[r2SCAN+rVV10] bare Pt(111), reaction O2 → O* + O* (dissociative adsorption), 1.07 nm² cell: TS bond length of the O–O bond that is cleaved = 1.93 Å, ν_i(TS), lower bound = 557 cm^-1